DFT results

Calculations on a F monovacancy in tin(II) monofluorophosphate in P2_1/c with r²SCAN+rVV10 with HSE06 band edges yield a ZPL (e⁻ capture at q = 0) of 2.23 eV, a reorganisation energy λ for electron capture by a centre of charge 0 of 1.47 eV, a mean phonon energy Eph for capture of an electron by the 0 charge state of 68 meV and a classical ΔEb for nonradiative electron capture at charge 0 of 0.10 eV.
With DFT (r2SCAN), we obtain for a (100)-oriented Co2NbSn surface in Fm-3m (outermost layer NbSn, subsurface 2 Co and, on the other side, outermost layer 2 Co, subsurface NbSn) a surface energy averaged over both terminations of 2.16 J m-2 and a directionally averaged mean tensile surface stress f of 3.0 N/m.
With r²SCAN with HSE06 band edges, we obtain for a Cu dopant on a Zn site in zinc-blende ZnSe (in the growth that favours it most) (remark: further charges may be stable) a formation energy (EF = Eg/2) of 0.16 eV.
With DFT (r2SCAN), we obtain for a (311)-oriented half-Heusler DyPtSb surface (outermost layer half a layer of Pt, subsurface Sb and, on the other side, outermost layer half a layer of Pt, subsurface Dy) a surface energy averaged over both terminations of 1.50 J m-2 and a directionally averaged mean tensile surface stress f of 0.6 N/m.